Simulation summary

crystal  space group  case  theory  remark  result
orthorhombic Hf3Rh2CuGaAl2 (010)  Amm2, orthorhombic  12.4 Å film  GGA-PBEsol  -  density of states within about 0.2 eV of the Fermi energy 0.601 states/eV per atom
tetragonal Cr4Ga (101)  I4/m, tetragonal  7.9 Å film  GGA-PBEsol  -  density of states within about 0.2 eV of the Fermi energy 0.749 states/eV per atom
Mg2Rh2Zn  P4/mbm  -  BEEF-vdW  doubtful  density of states within about 0.2 eV of the Fermi energy 0.569 states/eV per atom
tetragonal BaZn3Ga (100)  I4mm, tetragonal  4.5 Å film  LDA  -  density of states within about 0.2 eV of the Fermi energy 0.669 states/eV per atom
rhombohedral Ti2CSb  R-3m, rhombohedral  -  HSE  -  density of states within about 0.2 eV of the Fermi energy 0.662 states/eV per atom; ⟨v_F⟩ 4.710 10⁵ m/s
tetragonal Ti3SnC (100)  P4/mbm, tetragonal  11.8 Å film  GGA-PBEsol  -  density of states within about 0.2 eV of the Fermi energy 1.019 states/eV per atom
ScNiAl2  -  (001) slab, about 13 Å thick, with Sn for the outermost Al  HSE  doubtful: the average over energy may be far from the value at the Fermi level itself, and can even change the other way  density of states within about 0.2 eV of the Fermi energy 0.554 states/eV per atom
tetragonal MgSc3Ir2 (110)  P4/mmm, tetragonal  8.8 Å film  r2SCAN+SOC  doubtful  density of states within about 0.2 eV of the Fermi energy 0.785 states/eV per atom
tetragonal InGaAsSb (110)  P4mm, tetragonal  8.1 Å film  GGA-PBEsol  -  density of states within about 0.2 eV of the Fermi energy 0.201 states/eV per atom
HfVSe3Te  Cm  sheet, 2 layers  MS-PBEl  -  density of states within about 0.2 eV of the Fermi energy 0.317 states/eV per atom; degree of spin polarisation around E_F 60.82 %; maximum spin magnetic moment on a single atom 1.618 μ_B
cubic Hf4AuS8 (001)  F-43m, cubic  10.4 Å film  HSE  -  density of states within about 0.2 eV of the Fermi energy 0.165 states/eV per atom
MgTaGe  -  (001) slab, about 14 Å thick (on the ordered crystal's own axes), with Al for the outermost Mg  SOGGA  -  density of states within about 0.2 eV of the Fermi energy 0.488 states/eV per atom
Hf2Co2In  -  (100) film, about 7 Å thick (on the ordered crystal's own axes), with Mn for the outermost Co  GGA-PBEsol  -  density of states within about 0.2 eV of the Fermi energy 0.866 states/eV per atom; degree of spin polarisation around E_F -17.89 %; maximum spin magnetic moment on a single atom 3.543 μ_B
tetragonal WTi3C4  I4/mmm, tetragonal  -  GGA-PBEsol  -  density of states within about 0.2 eV of the Fermi energy 0.286 states/eV per atom
tetragonal MgLa2Al (110)  P4/mmm, tetragonal  10.7 Å film  r²SCAN  doubtful: the cells may differ in a second way, such as a distortion that only some of them made, so their differences needn't come from the stated change  density of states within about 0.2 eV of the Fermi energy 1.101 states/eV per atom
alpha′-Ag3In  Pm-3m  (311) surface, 6.2 Å film  r²SCAN  doubtful  density of states within about 0.2 eV of the Fermi energy 0.374 states/eV per atom
VHf3NbC5  -  (010) slab, about 9 Å thick (on the ordered crystal's own axes), with Ti for the outermost Nb  r²SCAN  -  density of states within about 0.2 eV of the Fermi energy 0.286 states/eV per atom
Au5Cu  -  (010) slab, about 8 Å thick ({11-20} on the underlying hexagonal axes), with Li for the outermost Au  vdW-DF-cx  -  density of states within about 0.2 eV of the Fermi energy 0.344 states/eV per atom
rhombohedral IrRh2Pt (11-20)  R-3m, rhombohedral  12.2 Å film  GGA-PBEsol  -  density of states within about 0.2 eV of the Fermi energy 1.463 states/eV per atom
Be6NiZn  R-3m  (11-20) surface, 5.5 Å film  r2SCAN+rVV10  -  density of states within about 0.2 eV of the Fermi energy 0.351 states/eV per atom
orthorhombic TiTa (010)  Cmmm, orthorhombic  8.0 Å film  GGA-PBEsol  -  density of states within about 0.2 eV of the Fermi energy 1.580 states/eV per atom
tetragonal Cu8Se  I4/mmm, tetragonal  -  LDA  -  density of states within about 0.2 eV of the Fermi energy 0.310 states/eV per atom
monoclinic BaCaZn (010)  C2/m, monoclinic  6.7 Å film  LDA  -  density of states within about 0.2 eV of the Fermi energy 0.777 states/eV per atom
tetragonal Ta2Ni3  P4/nmm, tetragonal  -  HSEsol  -  density of states within about 0.2 eV of the Fermi energy 0.329 states/eV per atom
monoclinic Ta3GeSi5 (001)  C2, monoclinic  13.2 Å film  rev-vdW-DF2  -  density of states within about 0.2 eV of the Fermi energy 0.547 states/eV per atom
Sn2Te3  R-3m  sheet, 3 layers  r2SCAN+rVV10+SOC  doubtful  density of states within about 0.2 eV of the Fermi energy 0.484 states/eV per atom
rhombohedral elemental rhodium (Rh)  R-3m, rhombohedral  (0001) surface plane, 19.6 Å film  r²SCAN  -  density of states within about 0.2 eV of the Fermi energy 1.583 states/eV per atom
trigonal Pt3GeBi5 (10-10)  P31m, trigonal  22.7 Å film  GGA-PBEsol  -  density of states within about 0.2 eV of the Fermi energy 0.496 states/eV per atom
orthorhombic TaNbCo  Fmmm, orthorhombic  -  SOGGA  -  density of states within about 0.2 eV of the Fermi energy 0.879 states/eV per atom
RhCu4Al5  -  (110) slab, about 9 Å thick ({310} on the underlying cubic axes), with Co for the outermost Cu  HSEsol  -  density of states within about 0.2 eV of the Fermi energy 0.248 states/eV per atom; degree of spin polarisation around E_F -2.43 %
trigonal AuNiBi2 (10-10)  P-3m1, trigonal  7.5 Å film  r²SCAN  -  density of states within about 0.2 eV of the Fermi energy 0.560 states/eV per atom
MgLa3Al  -  (001) slab, about 11 Å thick ({110} on the underlying tetragonal axes)  WC  -  density of states within about 0.2 eV of the Fermi energy 1.008 states/eV per atom